DFT (PBE) predicts that GeS (space group R3m) has a net magnetic moment μ of 0.00 Bohr magnetons per atom.
r2SCAN+U+rVV10 gives MnW4I14 (space group Cm) a max. atomic moment of 4.42 Bohr magnetons and a volume magnetization μ0M of 0.00 T.